DFT results

| formula | symmetry | functional | Au–neighbour distance averaged over the 12 closest atoms [Å] |
|---|---|---|---|
| monoclinic ordered Mg₂.₅Zn₂.₅Au | #6 | DFT-PBEsol | 2.856 |